Simulation summary

Task: estimate the HSE06 hybrid DFT result for RuCuZn2 (R-3m) (remark: doubtful).
Answer: density of states N(E) averaged over approximately E$_F$ ± 0.2 eV 0.303 states/eV per atom

Task: estimate the HISS result for Zr$_2$TiNb$_3$N$_6$ (P3m1).
Answer: density of states N(E) averaged over approximately E$_F$ ± 0.4 eV 0.260 states/eV per atom

Task: estimate the r2SCAN meta-GGA result for the (110) surface of RhCu5 (P4/mmm) (3.7 Å film).
Answer: density of states N(E) averaged over approximately E$_F$ ± 0.2 eV 0.887 states/eV per atom

Q: What does HSE06 hybrid DFT give for Ba$_8$SbAs$_3$H$_4$ (I4mm)?
A: The heat of formation is -1.01 eV per atom.